Compound, Space group, Method, Remark, E_form [eV/atom], experiment
Ga₄BSb₅, "I4̄m2, no. 119", PET-OMat-S+D3(BJ) (machine-learned potential), -, 0.1, -
KGaO2, Pna21, LDA, doubtful: it includes the strain energy of another functional's geometry, -2.1, -
ordered In₀.₁₂₅Sc₀.₁₂₅Al₀.₇₅N, "P3m1, no. 156", r²SCAN, -, -1.4, -
Al₃CuIr₂Zr₃, "P6̄2m, no. 189", TM, -, -0.7, -
PtClBr₃, "Cc, no. 9", r2SCAN+D3(BJ), -, -0.6, -
PtMoHf₂, "Fm3̄m, no. 225", rMS-RPBEl, -, -0.7, -
Ti2WC2Si, P3m1, GGA-PBEsol, -, -0.6, -
Pb3Ga3Ge2SbO14, P321, r²SCAN, -, -1.8, -
Ni₂TiCa, "P4/mmm, no. 123", HSE, doubtful: it includes the strain energy of another functional's geometry, -0.2, -
CuSbSe, "Pmn2₁, no. 31", r2SCAN+rVV10, doubtful: it includes the strain energy of another functional's geometry, -0.1, -
Al₃PN₂, "P3m1, no. 156", PET-OMAD-S (machine-learned potential), -, -0.9, -
ordered Ga₀.₆Al₀.₄As₀.₂Sb₀.₈, "R3m, no. 160", revTPSS, doubtful: it includes the strain energy of another functional's geometry, -0.1, -
AlGa₂P₃, "C222, no. 21", optB86b-vdW, doubtful: it includes the strain energy of another functional's geometry, -0.5, -
SnOsNbLi, "F4̄3m, no. 216", RPA@r2SCAN, -, -0.4, -
ordered Cd₀.₅Zn₀.₅S₀.₈₇₅Se₀.₁₂₅, "P3m1, no. 156", GGA-PBEsol, -, -0.7, -
NbAg₃Se₄, "P4̄3m, no. 215", GGA-PBEsol, -, -0.4, -
Zn₄YCa, "Immm, no. 71", vdW-DF3-opt2, -, -0.4, -
SnCu₂, "P3̄m1, no. 164", HSE, -, 0.1, -
PbNb₅, "Cmmm, no. 65", HSE, -, 0.0, -
Ag₂Ti₂C, "R3̄m, no. 166", MACE-MPA-0 (machine-learned potential), -, -0.4, -
SnZnPbMgTe₄, "P2/m, no. 10", r²SCAN, -, -0.5, -
Au₃Mo₂Mg, "P4/mmm, no. 123", HSE, -, 0.1, -
In₂CdSiP₄, "I4̄2m, no. 121", r²SCAN, -, -0.3, -
TcLiCl₆, "C2/m, no. 12", rVV10, -, -1.1, -
Pb3Sn2S4Se, R3m, LDA, -, -0.5, -
RbCsZn2P2, P-3m1, r2SCAN+rVV10, -, -0.6, -
ordered K₂Si₀.₅Ge₀.₅P₂, "I222, no. 23", SCAN+rVV10, -, -0.5, -
MgLa, "Cmcm, no. 63", r²SCAN, -, 0.1, MgLa (Pm-3m): formation enthalpy -4.3 kcal/mol (298 K)
Bi₂RuLiO₆, "R3, no. 146", GGA-PBEsol, not the ground state, -1.3, -
AgKCsSb, "P2₁/m, no. 11", LDA, doubtful: it includes the strain energy of another functional's geometry, -0.4, -
Pd₆YSi, "P4/mmm, no. 123", r2SCAN+rVV10, doubtful: it includes the strain energy of another functional's geometry, -0.6, -
ZrHf₂Li₃Se₆, "P3̄1m, no. 162", r²SCAN, -, -1.5, -